First-principles data

Within GGA-PBEsol, RuPd5 intermetallic (C2/m) (+0.8% uniaxial deformation along [100]) is found to have a N(E) within ~0.2 eV of E_F of 1.615 states/eV per atom, an E_strained − E_unstrained of 0.659 meV/atom and a σ (uniaxial, tension positive) of 1.825 GPa.